Simulation summary

c-In₂O₃, N–Zn complex (NO–ZnIn), charge +1, spin 1/2, on the In site with 6 O at a mean 2.19 Å, about C1 symmetry; HSE06; net spin on all the In atoms: 0.00 electrons; net spin on all the N atoms: 0.67 electrons; net spin on all the O atoms: 0.32 electrons; net spin on all the Zn atoms: 0.01 electrons